{"formula": "interstitially incorporated N₂ molecule in amorphous indium-zinc oxide (In:Zn molar ratio of 2:1)", "case": "averaged over sites bordering voids", "xc": "r²SCAN + transition-state theory", "remark": "a learned potential made the glass; not checked against measurements; a lower hop is often missed; one hop doesn't show how mobile it is", "log10 of the lowest-barrier hop's rate per second (charge 0, N2 moves to another place, at 100 °C)": -6.0, "log10 of the lowest-barrier hop's rate per second (charge 0, N2 moves to another place, at 250 °C)": -0.7, "log10 of the lowest-barrier hop's rate per second (charge 0, N2 moves to another place, at 400 °C)": 2.2}
{"formula": "one F atom replacing one O atom in amorphous In-Ga-Zn oxide (In:Ga:Zn atomic ratio 2:1:1)", "case": "averaged over sites", "xc": "r²SCAN + transition-state theory", "remark": "a learned potential made the glass; not checked against measurements; a lower hop is often missed; one hop doesn't show how mobile it is", "log10 of the lowest-barrier hop's rate per second (charge +1, F moves to another place, at 100 °C)": -10.6, "log10 of the lowest-barrier hop's rate per second (charge +1, F moves to another place, at 250 °C)": -3.7, "log10 of the lowest-barrier hop's rate per second (charge +1, F moves to another place, at 400 °C)": 0.1}
{"formula": "interstitial H in amorphous Ga-Sn oxide (Ga:Sn = 1:1)", "case": "mean over sites", "xc": "HSE06 + transition-state theory with r²SCAN prefactors", "remark": "a learned potential made the glass; not checked against measurements", "log10 of the lowest-barrier hop's rate per second (charge +1, the proton moves to another O, at 100 °C)": 5.2, "log10 of the lowest-barrier hop's rate per second (charge +1, the proton moves to another O, at 250 °C)": 7.4, "log10 of the lowest-barrier hop's rate per second (charge +1, the proton moves to another O, at 400 °C)": 8.7}
{"formula": "oxygen vacancy in amorphous In–Ga–Zn–O (In:Ga:Zn = 5:1:3)", "case": "averaged over sites", "xc": "HISS + transition-state theory with r²SCAN prefactors", "remark": "a learned potential made the glass; not checked against measurements; leaves out hops that are too fast for the theory, which lowers the mean", "log10 of the lowest-barrier hop's rate per second (charge +2, the vacancy moves, at 100 °C)": 2.6, "log10 of the lowest-barrier hop's rate per second (charge +2, the vacancy moves, at 250 °C)": 5.5}
{"formula": "an interstitial N2 molecule in amorphous InGaZnO4 (cooled at 3 K/ps)", "case": "mean over sites beside voids", "xc": "HSE06 + transition-state theory with r²SCAN prefactors", "remark": "a learned potential made the glass; not checked against measurements; a lower hop is often missed; one hop doesn't show how mobile it is", "log10 of the lowest-barrier hop's rate per second (charge 0, N2 moves to another place, at 100 °C)": -10.3, "log10 of the lowest-barrier hop's rate per second (charge 0, N2 moves to another place, at 250 °C)": -3.6, "log10 of the lowest-barrier hop's rate per second (charge 0, N2 moves to another place, at 400 °C)": 0.1}
{"formula": "H_O in a-InLaO (In:La = 5:1)", "case": "averaged over sites", "xc": "DD-PBE0 + transition-state theory with r²SCAN prefactors", "remark": "a learned potential made the glass; not checked against measurements; in r2SCAN it would probably ionise first at some sites", "log10 of the lowest-barrier hop's rate per second (charge +1, H moves among the metals, at 100 °C)": -17.3, "log10 of the lowest-barrier hop's rate per second (charge +1, H moves among the metals, at 250 °C)": -8.5, "log10 of the lowest-barrier hop's rate per second (charge +1, H moves among the metals, at 400 °C)": -3.6}
{"formula": "Cl interstitial in an amorphous In-Zn mixed oxide (In:Zn = 1:5 by moles of metal)", "case": "averaged over sites", "xc": "DD-PBE0 + transition-state theory with r²SCAN prefactors", "remark": "a learned potential made the glass; not checked against measurements; a lower hop is often missed; one hop doesn't show how mobile it is", "log10 of the lowest-barrier hop's rate per second (charge -1, Cl moves to another place, at 100 °C)": -5.2, "log10 of the lowest-barrier hop's rate per second (charge -1, Cl moves to another place, at 250 °C)": 0.2, "log10 of the lowest-barrier hop's rate per second (charge -1, Cl moves to another place, at 400 °C)": 3.1}
{"formula": "one Cl atom replacing one O atom in amorphous In-Ga-Zn oxide (In:Ga:Zn atomic ratio 3:2:1)", "case": "averaged over sites", "xc": "HSE06 (relaxed in HSE06) + transition-state theory with r²SCAN prefactors", "remark": "a learned potential made the glass; not checked against measurements; a lower hop is often missed; one hop doesn't show how mobile it is", "log10 of the lowest-barrier hop's rate per second (charge +1, Cl moves to another place, at 100 °C)": -10.6, "log10 of the lowest-barrier hop's rate per second (charge +1, Cl moves to another place, at 250 °C)": -3.8, "log10 of the lowest-barrier hop's rate per second (charge +1, Cl moves to another place, at 400 °C)": 0.0}
{"formula": "oxygen vacancy in amorphous In–Ga–O (In:Ga = 3:1)", "case": "averaged over sites", "xc": "DD-PBE0 + transition-state theory with r²SCAN prefactors", "remark": "a learned potential made the glass; not checked against measurements; leaves out hops that are too fast for the theory, which lowers the mean", "log10 of the lowest-barrier hop's rate per second (charge +2, the vacancy moves, at 100 °C)": 5.8}
{"formula": "interstitial N₂ molecule in amorphous In-Ga-Zn oxide (In:Ga:Zn = 3:1:1)", "case": "averaged over sites bordering voids", "xc": "r²SCAN + transition-state theory", "remark": "a learned potential made the glass; not checked against measurements; a lower hop is often missed; one hop doesn't show how mobile it is", "log10 of the lowest-barrier hop's rate per second (charge 0, N2 moves to another place, at 100 °C)": -17.7, "log10 of the lowest-barrier hop's rate per second (charge 0, N2 moves to another place, at 250 °C)": -9.1, "log10 of the lowest-barrier hop's rate per second (charge 0, N2 moves to another place, at 400 °C)": -4.4}